First-principles data

Within r²SCAN+rVV10, a film of CuAu(101) on BP(110) is found to have a metal–substrate distance of 1.94 Å.
La(111) on BaF2(111) (fluorite structure) was studied in r²SCAN+rVV10, where its metal–substrate distance equals 2.68 Å.
a film of Mo(110) on PbWO4(001) was studied in r²SCAN+rVV10, where its metal–substrate distance equals 1.72 Å.
Within r²SCAN+rVV10, a film of RuAl(110) on HfSiO4(100) is found to have a metal–substrate distance of 1.83 Å.
a film of Cr(110) on SrHfO3(001) was studied in r²SCAN+rVV10, where its metal–substrate distance equals 1.40 Å.
Within r²SCAN+rVV10, Sb(0001) on ZrC(110) (rock salt structure) is found to have a metal–substrate distance of 1.87 Å.
Within r²SCAN+rVV10, Tl(0001) on LiGaO2(010) (β-NaFeO2 structure) is found to have a metal–substrate distance of 2.36 Å.
Within r²SCAN+rVV10, a film of Pt(111) on MgTiO3(10−14) is found to have a metal–substrate distance of 1.85 Å.
Within r²SCAN+rVV10, a film of Zr(0001) on SnO2(110) is found to have a metal–substrate distance of 1.28 Å.
Within r²SCAN+rVV10, CuAu(101) on Si2N2O(010) (sinoite structure) is found to have a metal–substrate distance of 1.65 Å.
Within r²SCAN+rVV10, a film of Fe(110) on LaAlO3(10−14) is found to have a metal–substrate distance of 1.56 Å.
K(110) on ZrO2(001) (baddeleyite structure) was studied in r²SCAN+rVV10, where its metal–substrate distance equals 2.02 Å.
Within r²SCAN+rVV10, a film of Zn(0001) on polar orthorhombic hafnia-structured HfO2(210) is found to have a metal–substrate distance of 2.16 Å.
Within r²SCAN+rVV10, Cr(110) on SiO2(001) (α-cristobalite structure) is found to have a metal–substrate distance of 1.37 Å.
a film of Os(0001) on TiC(110) was studied in r²SCAN+rVV10, where its metal–substrate distance equals 1.48 Å.
Within r²SCAN+rVV10, a film of CuPd(110) on rutile-structured TiO2(101) is found to have a metal–substrate distance of 1.95 Å.
Within r²SCAN+rVV10, Ti(0001) on N-ended Ta2N(−12−11) (ε-Fe2N structure) is found to have a metal–substrate distance of 1.24 Å.
Within r²SCAN+rVV10, Rh(001) on VB(101) (CrB structure) is found to have a metal–substrate distance of 1.39 Å.
Within r²SCAN+rVV10, a film of Ru(0001) on WC-ended W2C(110) is found to have a metal–substrate distance of 1.40 Å.
Within r²SCAN+rVV10, a film of Ni(001) on Ta2O5(110) is found to have a metal–substrate distance of 1.92 Å.
Within r²SCAN+rVV10, La(111) on LaScO3(100) (orthorhombic perovskite structure) is found to have a metal–substrate distance of 1.72 Å.
a film of Sn(100) on AlF3(01−12) was studied in r²SCAN+rVV10, where its metal–substrate distance equals 2.83 Å.
Within r²SCAN+rVV10, Zn(0001) on La2SiO5(100) (X1 oxyorthosilicate structure) is found to have a metal–substrate distance of 2.63 Å.
a film of Tl(0001) on BaWO4(001) was studied in r²SCAN+rVV10, where its metal–substrate distance equals 2.86 Å.
Within r²SCAN+rVV10, Pt3Sn(111) on Nb2O5(100) (B-type pentoxide structure) is found to have a metal–substrate distance of 2.13 Å.
Within r²SCAN+rVV10, a film of Co(0001) on Sc2Si2O7(111) is found to have a metal–substrate distance of 1.49 Å.
a film of Ni(111) on La2O3(0001) was studied in r²SCAN+rVV10, where its metal–substrate distance equals 1.70 Å.
Within r²SCAN+rVV10, a film of Ir(111) on zinc blende-structured SiC(110) is found to have a metal–substrate distance of 1.90 Å.
a film of Pt(111) on MoO2(010) was studied in r²SCAN+rVV10, where its metal–substrate distance equals 1.91 Å.
a film of Co(0001) on ZnO(10−10) was studied in r²SCAN+rVV10, where its metal–substrate distance equals 1.99 Å.
V(110) on YF3(010) (β-YF3 structure) was studied in r²SCAN+rVV10, where its metal–substrate distance equals 2.14 Å.
Within r²SCAN+rVV10, Ag(111) on Ga2O3(100) (β-gallia structure) is found to have a metal–substrate distance of 2.61 Å.